Calculated properties

Task: estimate the DFT-r2SCAN result for Pt at an interstitial site in macedonite (PbTiO₃) (remark: this charge state isn't settled).
Answer: Bader charge of the Pt atom (defect charge +4) 0.93 e

Task: estimate the r2SCAN on HSE06 geometries result for Pt on Ga's site in zinc-blende GaAs [F-43m] (charge +1, spin 1, about Cs symmetry, nucleus: As with 4 Ga at 2.45 to 2.46 Å, 6.2 Å from the atom with the most spin, mean of 2 alike, the higher in isotropic coupling's size of 2 such) (remark: the ground state is unsure; sensitive to the k-mesh; the isotropic part lacks core polarization; in a test radical the isotropic part was over 25% off the all-electron value).
Answer: isotropic ⁷⁵As hyperfine coupling a 25.6 MHz and axial ⁷⁵As hyperfine coupling b (A∥ = a + 2b) 4.93 MHz

Task: estimate the DFT-HSE06 result for a near-interface V_O in the nitrided-SiO₂-on-Si(001) system (0.1 Å deep in the a-SiO₂ layer measured from interface 1, bonded to 2 Si) (remark: one site in one model; shallow levels aren't counted).
Answer: stable charge across the gap of Si 0.00 e

Q: What does ωB97M-V with measured sublimation enthalpies and rev-vdW-DF2's formation energy of the solid give for the reaction 9 Cu(dmap)2(g) + 15 [AlH(CH3)2]2(g) → Cu9Al4(s) + 18 Al(dmap)(CH3)2(g) + 8 Al(CH3)3(g) + 15 H2(g) (dmap: 1-dimethylamino-2-propoxide) (remark: this method missed its lab check)?
A: The reaction enthalpy at 298 K is -37.18 eV.

Task: estimate the HSE06 on r2SCAN+rVV10 geometries result for 2H-MoSe2 (P63/mmc) with Cl on 6.25% of the Se sites (2.0×10²¹ cm⁻³) (bulk layered crystal, periodic array of neutral dopants, at the undoped r2SCAN+rVV10 lattice, site symmetry 3m, no spin-orbit coupling) (remark: not checked against measurements; another form is close in energy, and other methods may prefer it; unreliable, as the coarse k-mesh may polarize the carriers falsely; its carriers are neither clearly free nor bound).
Answer: magnetic moment per dopant 0.99 μB, magnetic moment on Cl 0.04 μB and magnetic moment on Cl's neighbors 1.31 μB

Q: What does rev-vdW-DF2 on r2SCAN+rVV10 geometries give for the reaction Si-CH3 + HBr → Si-Br + CH4 of one molecule with one Si-CH3 bond in organosilicate glass (SiCOH) with one methyl group to three Si (modelled as Si30C10O55H30) (at one 1.84 Å bond picked for a low product, with the attacked Si bonded to 3 O and 1 C, and the leaving C to 3 H and 1 Si at angles of 111°, 111° and 111° to the bond) (remark: the same calculation in r2SCAN+rVV10 missed its lab check on reaction energies; the glass is a bond-switching model)?
A: The reaction energy (from the free gas and the empty glass, with the by-product removed to the gas, negative if favourable) is -0.94 eV.

Task: estimate the transition-state theory on rev-vdW-DF2//r2SCAN+rVV10 result for the etch step (*N)2SiF2 + HF(g) → (*N)SiF3 + *NH (HF breaking the Si-N back bond, with a neighbouring group of the surface as the proton's relay; once the site has reacted with 1 HF) on β-Si3N4(10-10) with 4.5 NH2 and 4.5 NH per nm² (1.32 nm² cell) (remark: r2SCAN+rVV10 missed its lab check on barriers).
Answer: log10 of the rate of crossing the barrier in s⁻¹ (from the gas at 1 Torr, per free site, 250 °C) -3.7, log10 of the rate of crossing the barrier in s⁻¹ (from the gas at 1 Torr, per free site, 600 °C) -1.0, log10 of the rate constant of crossing the barrier in s⁻¹ (from the adsorbed state, 25 °C) -13.2, log10 of the rate constant of crossing the barrier in s⁻¹ (from the adsorbed state, 250 °C) -2.1 and log10 of the rate constant of crossing the barrier in s⁻¹ (from the adsorbed state, 600 °C) 3.8

Q: What does optB88-vdW on rev-vdW-DF2 geometries give for an ordered monolayer of the amine C10H6F17N (R-NH2 → RNH2*, R = 1H,1H,2H,2H-perfluorodecyl) on bare CoSi2(111), ending in a Si-Co-Si trilayer (remark: this kind of calculation missed its lab check)?
A: The packing density with the lowest energy per molecule (out of 2.34, 2.73 and 3.28) is 2.34 molecules/nm².

Task: estimate the DFT-HSE06 result for a pair made of H at an interstitial site and substitutional Mg on the Al site in alpha-Al₂O₃ (net magnetization 2 μB (q = +2), 1 μB (q = +1)) (remark: it has rearranged away from the named sites; one charge is never the lowest (negative U); such energies were too low in their lab check).
Answer: vertical emission energy if radiative (electron capture at charge +2) 6.36 eV and vertical photoionization energy (hole release from charge +2) 1.76 eV

Q: What does DFT-r2SCAN give for Co migration by the vacancy mechanism in TaN [P-62m] (on Ta's site, paired with a vacancy of Ta) (remark: not checked against measurements; may not be converged with the cell's size)?
A: The solute-vacancy binding energy (positive if they attract) is -0.27 eV.

Q: What does rev-vdW-DF2 give for incoming N atom adsorbed on Rh(211) with 9.4 NH per nm² already on the surface (1.07 nm² surface supercell) (remark: this method missed its lab check on clean surfaces; the layer rearranges into a higher form than its reference, and a lower one may exist)?
A: The formation energy (against NH3(g) and H2(g)) is 1.70 eV and the change in adsorption energy from the clean surface (positive if weaker) is 1.50 eV.

Q: What does transition-state theory with Eckart tunneling on r2SCAN-D4//ωB97X-D3(BJ) give for the gas-phase oxidative-addition pathway from RhCl(CO)₂ + H₂S to RhH(SH)Cl(CO)₂ (remark: the same calculation in ωB97M-V missed its lab check on rates; overstated, as the saddle lies below the reactants; may be far slower at low pressure)?
A: The log10 of the rate constant in cm³ molecule⁻¹ s⁻¹ (100 °C, high-pressure limit) is -9.4, the log10 of the rate constant in cm³ molecule⁻¹ s⁻¹ (200 °C, high-pressure limit) is -9.4, the log10 of the rate constant in cm³ molecule⁻¹ s⁻¹ (300 °C, high-pressure limit) is -9.7 and the log10 of the rate constant in cm³ molecule⁻¹ s⁻¹ (400 °C, high-pressure limit) is -10.2.

Task: estimate the PBEsol ΔSCF on HSE06 geometries result for a Si atom (bonded to 3 Si at 2.35 to 2.41 Å; 2.1 Å from the defect's centre; 5.1 Å into the Si from the interface) at a Si vacancy (charge -1; spin moment 1 μB; 3.8 Å into the Si from the interface) in a stack of Si₃N₄ on (001)-oriented Si (remark: atoms' shifts narrowly missed their lab check; one small model of the interface; atoms move off their sites; the frozen core made Si's shifts 12% too large in test molecules).
Answer: initial-state part of the Si 2p shift (relative to the mean line inside the Si without the defect) -0.42 eV and final-state (screening) part of the Si 2p shift (relative to the mean line inside the Si without the defect) -0.36 eV

Q: What does ωB97X-D3(BJ) give for gaseous Nb((CH3)3CNH)(N(CH3)2)3I?
A: The dipole moment is 5.86 D.

Task: estimate the r2SCAN+rVV10 on rev-vdW-DF2 geometries result for an ordered monolayer of the thiol C6HF5S (R-SH → RS* + ½ H2, R = pentafluorophenyl) on bare (111)-oriented iridium surface (grafting density 2.62 molecules/nm², 1 per simulation cell) (remark: this kind of calculation missed its lab check; such changes were mostly too negative; a ring has leant over, and binds through its carbons).
Answer: change in work function on coating -0.28 eV

Q: What does rev-vdW-DF2 give for the elementary step CH₃OH* → CH₃* + OH* over Mo(110) at a (Cp) precoverage of 2.3 per nm² (1.75 nm² surface supercell) (remark: this method missed its lab check on clean surfaces' barriers)?
A: The activation barrier from the adsorbed reactant is 0.99 eV and the reverse activation barrier from the separately adsorbed products is 2.87 eV.

Q: What does LAK on r2SCAN geometries give for 4H-SiC (space group P6₃mc) in which V replaces 6.25% of the Si atoms (3.0×10²¹ cm⁻³) (periodic array of neutral dopants, site beside 4 C (quasi-cubic), at the undoped r2SCAN lattice, no spin-orbit coupling) (remark: not checked against measurements)?
A: The theoretical mean energy of the second-lowest majority-spin impurity band in the gap (above the valence band edge) is 1.85 eV, the theoretical bottom of the second-lowest majority-spin impurity band in the gap (above the valence band edge) is 1.52 eV, the theoretical top of the second-lowest majority-spin impurity band in the gap (above the valence band edge) is 2.01 eV, the filling of the second-lowest majority-spin impurity band in the gap is 11 %, the share on V of the second-lowest majority-spin impurity band in the gap is 83 % and the share on V's neighbors of the second-lowest majority-spin impurity band in the gap is 5 %.

Task: estimate the BEEF-vdW on rescaled rev-vdW-DF2 geometries result for Cl adsorbed on Si-terminated Mo₃Si(110) (1.5 Cl/nm², most stable site) (remark: the same calculation in rev-vdW-DF2 missed its lab check on pure metals).
Answer: adsorption energy (Cl taken from gaseous HCl minus ½ H2, negative if exothermic) -0.90 eV

Task: estimate the transition-state theory on HSE06-D3(BJ)//r2SCAN+rVV10 result for the etch step Br2(g) → Br (on a further Ge) + Br (on the site's own Ge), with the surface's Ge-Ge and Ge-Ge (the named bond) parted, and Ge-H formed (the first reaction of Br2 near the Ge-Ge back bond of (*Ge)3GeH) on (111) surface of germanium with every outermost atom terminated by a single hydrogen atom (1.25 nm² supercell) (remark: r2SCAN+rVV10 missed its lab check on barriers; a lower path may exist; another bond may react more easily).
Answer: log10 of the rate of crossing the barrier in s⁻¹ (from the gas at 1 Torr, per free site, 25 °C) -4.8, log10 of the rate of crossing the barrier in s⁻¹ (from the gas at 1 Torr, per free site, 250 °C) -1.4, log10 of the rate of crossing the barrier in s⁻¹ (from the gas at 1 Torr, per free site, 600 °C) 0.5, log10 of the rate constant of crossing the barrier in s⁻¹ (from the adsorbed state, 25 °C) -1.1, log10 of the rate constant of crossing the barrier in s⁻¹ (from the adsorbed state, 250 °C) 5.1 and log10 of the rate constant of crossing the barrier in s⁻¹ (from the adsorbed state, 600 °C) 8.5

Q: What does ωB97M-V//ωB97X-D3(BJ) give for the gas-phase ion-pair formation e⁻ + SeCl(NEt2) → Se(NEt2)⁺ + Cl⁻ + e⁻ (remark: not checked against measurements)?
A: The thermochemical threshold energy at 0 K is 6.48 eV.

Task: estimate the DFT-r2SCAN result for an O atom (bonded to 4 In; 3.86 Å from the defect) at interstitial H (charge -1; as H on metal; nearest metals In at 1.8 Å, Ga at 1.9 Å, Ga at 2.3 Å, In at 2.6 Å and Ga at 3.7 Å) in amorphous In-Ga-Zn oxide (In:Ga:Zn = 3:2:1) (remark: such values missed their lab check; a learned potential made the glass; usually not the lowest form at this charge; includes a lasting rearrangement of the glass).
Answer: quadrupole coupling C_Q of ¹⁷O 3.09 MHz and field-gradient asymmetry η 0.54

Task: estimate the DFT-r2SCAN result for Si at the grain boundary of a Σ7 (321)[1̄11] symmetric tilt bicrystal of bcc W (taking the place of tungsten atoms, 1.06 solute atoms per square nanometre).
Answer: shortest Si-W distance 2.52 Å, Bader charge of the Si solute -0.49 e and expansion normal to the boundary, relative to the clean one -0.05 Å

Q: What does r2SCAN+rVV10 on rev-vdW-DF2 geometries give for an ordered monolayer of the phosphonic acid C12H27O3P (R-PO(OH)2 → RPO3H* + ½ H2, R = dodecyl) on bare (0001)-oriented rhenium surface (grafting density 4.36 molecules/nm², 2 per simulation cell) (remark: this kind of calculation missed its lab check; such changes were mostly too negative)?
A: The change in work function on coating is -2.66 eV.

Q: What does PBEsol on HSE06 geometries give for N on P's site next to a vacancy of P in zinc-blende GaP [F-43m] (charge 0, spin 1/2, about C1 symmetry, nucleus: P with 4 Ga at 2.35 to 2.38 Å, 6.16 Å from the atom with the most spin) (remark: this charge is never the stable one)?
A: The net spin on the atom (in its Voronoi cell) is 0.024 electrons.

Q: What does DFT-HSE06 give for a pair made of F at an interstitial site and substitutional F on the O site in monoclinic ZrO₂ (charge -1, spin 1/2, on the O site with 3 Zr at a mean 2.09 Å, about C1 symmetry, nucleus: F with 3 Zr at 2.24 to 2.52 Å, 1 F at 2.27 Å and 4 O at 2.36 to 2.54 Å, part of the defect, 2.52 Å from the atom with the most spin)?
A: The net spin on the atom (in its Voronoi cell) is 0.018 electrons and the net p spin on the atom (in its PAW sphere) is 0.002 electrons.

Q: What does G0W0@ωB97X-D3(BJ)//ωB97X-D3(BJ) give for gaseous InH2(NEt2) (name: (diethylamido)dihydridoindium) (remark: not checked against measurements)?
A: The binding energy of occupied level 8 (counted from the highest, with levels of like energy grouped) is 14.0 eV, the binding energy of occupied level 9 (counted from the highest, with levels of like energy grouped) is 14.3 eV, the binding energy of occupied level 10 (counted from the highest, with levels of like energy grouped) is 15.4 eV, the binding energy of occupied level 11 (counted from the highest, with levels of like energy grouped) is 15.8 eV, the binding energy of occupied level 12 (counted from the highest, with levels of like energy grouped) is 18.8 eV and the binding energy of occupied level 13 (counted from the highest, with levels of like energy grouped) is 20.4 eV.

Task: estimate the HSE06 on r2SCAN geometries result for an O atom (bonded to 2 Ga; 3.91 Å from the defect) at an O vacancy holding two H (charge +2; as one H on metal and a hydroxyl; the missing O was bonded to 3 Ga; nearest metals Ga at 1.8 Å, Ga at 2.1 Å, Ga at 2.1 Å, Ga at 3.1 Å and Ga at 3.6 Å) in amorphous In-Ga mixed oxide with a molar In-to-Ga ratio of 1:5 (remark: such values missed their lab check; a learned potential made the glass).
Answer: quadrupole coupling C_Q of ¹⁷O 5.50 MHz

Q: What does HSE06 on r2SCAN geometries give for Si₃Ge (P-4m2) doped with manganese to 7.5×10²⁰ cm⁻³ (6.25% of the germanium sites) (long-range-ordered alloy, regularly spaced neutral dopants, constrained to the pristine r2SCAN cell, no SO coupling) (remark: not checked against measurements; its carriers are neither clearly free nor bound; the valence band edge is ill-defined)?
A: The theoretical mean energy of the lowest majority-spin impurity band in the gap (above the valence band edge) is 0.47 eV, the theoretical bottom of the lowest majority-spin impurity band in the gap (above the valence band edge) is 0.36 eV, the theoretical top of the lowest majority-spin impurity band in the gap (above the valence band edge) is 0.88 eV, the filling of the lowest majority-spin impurity band in the gap is 2.0 %, the share on Mn of the lowest majority-spin impurity band in the gap is 22 % and the share on Mn's neighbors of the lowest majority-spin impurity band in the gap is 28 %.

Q: What does RPBE ΔSCF on r2SCAN+rVV10 geometries give for an In atom (in C2H6In; bonded to 2 C, and to 2 O of the surface) of the adsorbed product of the step O-H* + InMe3 → O-InMe2* + CH4 on O-terminated TiN(111) (1 ML of O on the sites of the next N layer, with H on one third of the O atoms) (at a coverage of 1.08/nm²) (remark: not checked against measurements; an idealized termination; the product may have lower forms)?
A: The core-level In 3d5/2 binding-energy shift (relative to In bonded to 3 C in gaseous InMe3, after adding the adsorbate-free surface's work function) is -1.94 eV.

Q: What does DFT-r2SCAN give for V_O + N near the interface of a-HfO₂ on a-SiO₂ (2.7 Å deep in a-HfO₂, measured from interface 1) (remark: one site in one model; the glass itself may hold the carrier; includes a wider rearrangement of the stack; the same calculation in HSE06 missed its lab check)?
A: The transition level above valence band of amorphous HfO2 (+3/+1) is 0.75 eV.

Q: What does DFT-HSE06 give for interstitial O near the interface of SiO2 on the polar faces of 4H-SiC (0.3 Å into the 4H-SiC from interface 1, the Si face, (0001), of 4H-SiC against SiO2, bonded to 1 C + 1 Si at charge 0, bonded to 4 Si at charge -2) (remark: one site in one model; one charge is only metastable; its depth differs with its charge; this method missed its lab check)?
A: The transition level above valence band of 4H-SiC (0/-1) is 6.09 eV, the transition level below conduction band of 4H-SiC (0/-1) is -2.96 eV, the transition level above valence band of amorphous SiO2 (0/-1) is 8.27 eV, the transition level below conduction band of amorphous SiO2 (0/-1) is -0.80 eV, the transition level above valence band of 4H-SiC (0/-2) is 3.57 eV and the transition level below conduction band of 4H-SiC (0/-2) is -0.44 eV.

Q: What does DFT-r2SCAN give for an O atom (bonded to 1 In and 2 Ga; 3.24 Å from the defect) at interstitial H (charge +1; as a hydroxyl; nearest metals Ga at 2.5 Å, Zn at 2.6 Å, Zn at 2.8 Å, In at 2.9 Å and In at 2.9 Å) in amorphous In-Ga-Zn oxide (In:Ga:Zn = 2:3:1) (remark: such values missed their lab check; a learned potential made the glass)?
A: The quadrupole coupling C_Q of ¹⁷O is 5.88 MHz and the field-gradient asymmetry η is 0.18.